Computed values

formula	symmetry	functional	result
B14FeY4	P4/mnc	r²SCAN	mean Bader basin volume (Y) 13.2 Å³; mean Bader basin volume (Fe) 10.4 Å³; mean Bader basin volume (B) 9.5 Å³
ordered PbSe0.2S0.8	I4/mmm	r2SCAN+rVV10	mean Bader basin volume (Pb) 24.6 Å³; mean Bader basin volume (Se) 30.6 Å³; mean Bader basin volume (S) 28.5 Å³
C28H32CdN2O4P2S4	P-1	r2SCAN+rVV10	mean Bader basin volume (S) 32.5 Å³
Sr2MnCrO6	P4/mmm	r2SCAN+U	mean Bader basin volume (Sr) 14.7 Å³; mean Bader basin volume (Mn) 6.5 Å³; mean Bader basin volume (Cr) 6.7 Å³; mean Bader basin volume (O) 11.3 Å³
ScVFe	Imma	r²SCAN	mean Bader basin volume (Sc) 11.6 Å³; mean Bader basin volume (V) 16.4 Å³; mean Bader basin volume (Fe) 19.6 Å³
CsCuKSb	Cmcm	r2SCAN+rVV10	mean Bader basin volume (Cs) 39.5 Å³; mean Bader basin volume (K) 23.2 Å³; mean Bader basin volume (Cu) 22.9 Å³; mean Bader basin volume (Sb) 53.0 Å³
AlCr4Nb5	P4/mmm	r²SCAN	mean Bader basin volume (Nb) 16.3 Å³; mean Bader basin volume (Cr) 14.0 Å³; mean Bader basin volume (Al) 15.2 Å³
RbScAs2O7	P21/c	r²SCAN	mean Bader basin volume (Rb) 27.1 Å³; mean Bader basin volume (Sc) 8.4 Å³; mean Bader basin volume (As) 7.9 Å³; mean Bader basin volume (O) 17.1 Å³
C2NO3Zr6	C2/m	r²SCAN	mean Bader basin volume (Zr) 12.2 Å³; mean Bader basin volume (C) 13.6 Å³; mean Bader basin volume (O) 12.3 Å³; mean Bader basin volume (N) 12.4 Å³
CsSe3U	Pm-3m	r2SCAN+rVV10	mean Bader basin volume (Cs) 36.6 Å³; mean Bader basin volume (U) 19.6 Å³; mean Bader basin volume (Se) 35.3 Å³
GaIr3W2	P4/mmm	r²SCAN	mean Bader basin volume (W) 13.0 Å³; mean Bader basin volume (Ir) 17.0 Å³; mean Bader basin volume (Ga) 10.1 Å³
AuLa3N	Pnma	r2SCAN+rVV10	mean Bader basin volume (La) 24.3 Å³; mean Bader basin volume (Au) 38.0 Å³; mean Bader basin volume (N) 15.7 Å³